Computed values

| Formula | Space group | Case | Method | Formation energy [eV] |
|---|---|---|---|---|
| Pt$_5$S$_5$Se$_3$Te$_2$ | P3m1 | Se$_{\mathrm{Te}}^{0}$ (site 2 of 2), 45-atom supercell, referenced to the pure elements | r2SCAN+D3(BJ)-ATM | -0.29 |
| GaRu$_4$Nb$_3$ | R$\bar{3}$m | Nb$_{\mathrm{Ga}}^{0}$, 32-atom supercell, referenced to the pure elements | PET-OMat-S (machine-learned potential) | 1.04 |